Ta5WRu6 [Immm] / r2SCAN / ΔH<sub>f</sub>: -0.4 eV/atom
HfZr<sub>2</sub>TiS<sub>6</sub>O<sub>2</sub> [C2, No. 5] / PBEsol / ΔH<sub>f</sub>: -1.7 eV/atom
CaRh<sub>2</sub>Al<sub>2</sub> [P4/nmm, No. 129] / r2SCAN+rVV10 (remark: doubtful: it includes the strain energy of another functional's geometry) / ΔH<sub>f</sub>: -0.8 eV/atom
Hf2NbCN2 [I4mm] / r2SCAN+SOC (remark: doubtful: it includes the strain energy of another functional's geometry) / ΔH<sub>f</sub>: -1.4 eV/atom
Cd<sub>4</sub>HgS<sub>2</sub>Se<sub>3</sub> [Cm, No. 8] / PBEsol / ΔH<sub>f</sub>: -0.5 eV/atom
Au<sub>3</sub>CuGa<sub>2</sub> [Pmmn, No. 59] / AM05 (remark: doubtful: it includes the strain energy of another functional's geometry) / ΔH<sub>f</sub>: -0.1 eV/atom
Mn<sub>4</sub>Rh<sub>3</sub>AuSb<sub>4</sub> [P-43m, No. 215] / BEEF-vdW / ΔH<sub>f</sub>: -0.2 eV/atom
Li<sub>3</sub>Al<sub>2</sub>GaO<sub>6</sub> [Cm, No. 8] / LDA / ΔH<sub>f</sub>: -2.5 eV/atom
C14 Laves phase URe<sub>2</sub> / MACE-MPA-0 (machine-learned potential) / ΔH<sub>f</sub>: 0.0 eV/atom
MnPt<sub>4</sub>Co<sub>5</sub> [P4/m, No. 83] / N12 (remark: doubtful: it includes the strain energy of another functional's geometry) / ΔH<sub>f</sub>: -0.1 eV/atom
TiHf<sub>2</sub>NbO<sub>8</sub> [Cmmm, No. 65] / optB88-vdW (remark: doubtful: it includes the strain energy of another functional's geometry) / ΔH<sub>f</sub>: -3.4 eV/atom
WRu12 [Im-3] / r2SCAN+SOC (remark: doubtful: it includes the strain energy of another functional's geometry) / ΔH<sub>f</sub>: 0.3 eV/atom
CsLiBr<sub>2</sub> [Immm, No. 71] / PET-OMAD-S (machine-learned potential) / ΔH<sub>f</sub>: -1.8 eV/atom
InGa<sub>4</sub>As<sub>5</sub> [Cm, No. 8] / PET-OMat-S (machine-learned potential) / ΔH<sub>f</sub>: -0.3 eV/atom
Zr<sub>8</sub>Si [I4/mmm, No. 139] / r2SCAN / ΔH<sub>f</sub>: -0.1 eV/atom
Ti<sub>3</sub>Ag<sub>3</sub>S<sub>8</sub> [R-3m, No. 166] / PET-MAD-S 1.6 (machine-learned potential) / ΔH<sub>f</sub>: -1.0 eV/atom